## methylated a-SiO2 slab modeling SiOCH, bearing 2.8 Si-CH3 groups and 1.4 OH groups per nm², reaction [CH3O3S]* + Ru(EtCp)2 → EtCp* + [CH3O3S]Ru(EtCp) (Ru(EtCp)2 = bis(ethylcyclopentadienyl)ruthenium) at a full inhibitor layer of methanesulfonic acid (bound by MeSO3H + OH* → CH3SO3* + H2O; 0.7 per nm²), 10 Pa gas pressure, 1.45 nm² cell
transition-state theory on rev-vdW-DF2//r²SCAN+rVV10 results
remark: not checked against measurements; a higher saddle may lie on the way; from a constrained structure, not a true saddle; one patch of a glass that a learned potential made; the slab may have a lower form; with estimated vibrations
log10[k(250 °C)/s⁻¹] for the adsorbed precursor state reacting: -24.2

## amorphous Si3N4 surface with 4.3 NH2 nm⁻² and 4.3 NH nm⁻², reaction Mo(CO)6 → Mo(CO)5* + CO at a full inhibitor layer of hexafluoroacetylacetone (enol) (bound by Hhfac + NH2* → C5HO2F6* + NH3; 1.7 per nm²), less one molecule per cell,, 10 Pa gas pressure, 1.16 nm² cell
transition-state theory on optB88-vdW//r²SCAN+rVV10 results
remark: not checked against measurements; its edge-sharing tetrahedra may be unusually reactive; one patch of a glass that a learned potential made; the slab has a lower form; with estimated vibrations
log10[k(250 °C)/s⁻¹] for the adsorbed precursor state reacting: -3.0